Computed values

With r2SCAN, we obtain for an O atom (bonded to 2 In and 2 Zn; 3.31 Å from the defect) at an O vacancy holding two H (charge +2; as one H on metal and a hydroxyl; the missing O was bonded to 1 In, 1 Ga and 1 Zn; nearest metals Ga at 1.8 Å, In at 2.4 Å, Zn at 2.5 Å, Zn at 3.0 Å and Ga at 3.6 Å) in amorphous InGaZnO4 (a-InGaZnO4) (remark: such values missed their lab check; a learned potential made the glass) an oxygen-17 quadrupolar coupling C_Q of 2.29 MHz and an electric-field-gradient (EFG) asymmetry η of 0.61.